formula; symmetry; case; experimental value; theory; remark; result
CaInAl2As; No. 156; Pb_Al (4-fold site), on 1 of 12 sublattice sites; -; PBE; -; electronic density of states near the Fermi level (within about 0.4 eV) 0.396 states/eV per atom
Ti3HfCN3; No. 160; V_N× (site 3 of 3), 32-atom simulation cell, with respect to the elemental phases; -; optB88-vdW; doubtful: it includes the strain energy of another functional's geometry; E_f 3.24 eV
TiTaSiGe; No. 25; -; -; PET-OMAD-S (machine-learned potential); -; "G_H 73.06 GPa; modulus of elasticity (Hill average) 189.8 GPa"
CrSiTe3; -; freestanding sheet; -; rSCAN; -; IP 5.26 eV
(010) TiSiO4 surface; No. 65; thickness t = 12.5 Å; -; LDA; -; conduction band minimum below the vacuum level 6.91 eV
InAlO3; R-3c; -; -; MACE-MPA-0 (machine-learned potential); -; compression modulus 176 GPa
(11-20) Ca2NCl surface; No. 164; thickness t = 3.6 Å; -; HSE06@PBE; -; computed minimum direct band gap 1.762 eV
CdI2-type HfS2; -; freestanding sheet, 1-layer slab; -; PBE+D3(BJ); -; m_h* (harmonic average over directions) 0.254 mₑ
GeSi5C6; No. 156; Cu_i×, simulation box of 48 atoms; -; PBE; doubtful; "net spin magnetisation per cell 0.449 μB; highest spin magnetic moment among all atomic sites 0.020 μB"
MnSbSe2I; No. 12; -; -; SCAN; -; highest spin magnetic moment among all atomic sites 4.401 μB
HfGeO4; No. 65; O_i×, 24-atom simulation cell, with respect to the elemental phases; -; PBE; -; E_f 1.45 eV
Zn3CdS3Se; No. 38; -; -; RPBE; -; m_h* (harmonic average over directions) 0.367 mₑ
Ta4CN2; I4/mmm; -; -; r²SCAN; -; "unit cell dimension a 4.411 Å; length of lattice vector c 8.639 Å"
In2PAs; R3m; under +3% of biaxial strain in the (0001) plane ({111} on the underlying cubic axes); -; PBE; -; "unit cell dimension a 4.412 Å; length of lattice vector c 20.72 Å"
zinc-blende CdSe; F-43m; Mn substituting for Cd, 12.5% Mn; undoped CdSe (zincblende, F-43m): band gap = 1.7 eV (300 K); PBEsol; -; "computed widest DOS gap near the Fermi level E_F 0.246 eV; computed HOMO-LUMO energy gap ΔE_HL 0.246 eV"
In2SeS; No. 156; freestanding sheet, 1-layer slab; -; PET-OMat-S+D3(BJ) (machine-learned potential); -; cleaving energy 0.31 J/m2